{"compound": "dissociation of adsorbed W(C2H5)F3 into adsorbed W(C2H5)F2 and F on W(110)", "method": "RPBE//rev-vdW-DF2", "barrier height from the adsorbed reactant to the transition state [eV]": 0.73}
{"compound": "dissociation of adsorbed CH3CH(C)NCHCNCCH2 into adsorbed CH3CH(C)NCHCNCCH and H on Ni(111)", "method": "r²SCAN+rVV10//rev-vdW-DF2", "remark": "not checked against measurements", "reaction energy relative to isolated adsorbed species, without coadsorbate interactions [eV]": -0.10}
{"compound": "α-Si3N4", "space_group": "P31c", "system": "Ca on Si's site, on the 6c site with 4 N neighbours at a mean 1.74 Å", "method": "HSE06", "remark": "a charge may not be stable", "zero-phonon line (ZPL) for electron capture at q = -1 [eV]": 3.43, "lattice reorganization energy λ (e⁻ capture, initial q = -1) [eV]": 0.98, "mean phonon energy ħω for electron capture at q = -1 [meV]": 91, "lower bound to the Huang-Rhys S factor for electron capture at a centre in charge state -1": 10.8, "classical barrier for nonradiative electron capture in the -1 charge state [eV]": 1.52, "PL peak position for radiative electron capture by the -1 charge state [eV]": 2.44}
{"compound": "the gas-phase reaction B(OtBu)3 + NH3 → B(NH2)(OtBu)2 + tBuOH", "method": "transition-state theory on CCSD(T)//PBE0-D3(BJ)", "remark": "not checked against measurements; the barrier from the reactants' complex may be much higher", "decadic logarithm of the rate per molecule (s⁻¹) at T = 200 °C with 100 Pa of the co-reactant": -11.1, "decadic logarithm of the rate per molecule (s⁻¹) at T = 300 °C with 100 Pa of the co-reactant": -8.8, "decadic logarithm of the rate per molecule (s⁻¹) at T = 400 °C with 100 Pa of the co-reactant": -7.1}